Computed values

crystal & theory & d_min(Mg-C), central atom to ligand [Å] & longest Mg–C coordination distance at the Mg center [Å] & R(Mg-N), central atom-ligand [Å] & intrinsic atomic orbital partial charge on the central magnesium [e] & Bader partial charge on the Mg centre [e] \\
\hline
gaseous MgCp(NMe2) & PBE0-D3(BJ) & 2.308 & 2.311 & 1.897 & 1.69 & 1.69 \\